{"formula": "W(110) surface, no adsorbates or surface termination groups", "case": "reaction HfCl4 → HfCl3* + Cl* (dissociative adsorption), 1.13 nm² cell", "xc": "rev-vdW-DF2//r2SCAN+rVV10", "remark": "r2SCAN+rVV10 missed its lab check on barriers; a lower path may exist", "activation barrier (largest rise from a minimum to a saddle) [eV]": 0.13, "reverse barrier (largest rise from a minimum to a saddle) [eV]": 0.01}
{"formula": "Ca/Sn co-doped zinc-blende GaN (12.5% Ca and 12.5% Sn, as fractions of cation sites)", "case": "stress-free, one quasi-random Ga36Ca6Sn6N48 cell", "xc": "r2SCAN+rVV10", "remark": "not checked against measurements", "lattice constant a [Å]": 4.634}